PBEsol run on WS₂ (tungsten disulphide) (Fd-3m) finished: B_0 = 89 GPa [measured: WS2 (P63/mmc): bulk modulus = 61 GPa]
PBEsol run on ordered Mg₀.₅Zn₀.₅SnO₃ (R3) finished: wavenumber of the lowest-lying optical phonon at the Brillouin zone centre (negative if imaginary) = 124.2 cm^-1
PBE+D3(BJ) run on TiReS2Se2 (P-6m2) finished: magnetic moment = 0.13 Bohr magnetons per atom
PBEsol run on Ti₂LaKO₆ (Amm2), biaxially strained by -2% in the (001) plane finished: lattice constant a = 7.645 Å, lattice constant b = 5.385 Å, length of lattice vector c = 5.576 Å, crystallographic density D_x = 5.349 g/cm³, mean NN distance = 2.052 Å, distance from oxygen to the closest atom in its first coordination shell = 1.867 Å